Calculated properties

| formula | space group | theory | density [g/cm3] | ⟨dNN⟩ [Å] | a-axis lattice constant [Å] | cell parameter along the c axis [Å] | mean distance between the arsenic site and the 3 closest atoms [Å] |
|---|---|---|---|---|---|---|---|
| trigonal Zn2KRbAs2 | P-3m1 | HSE06 hybrid DFT | 4.016 | 2.845 | 4.251 | 10.70 | 2.455 |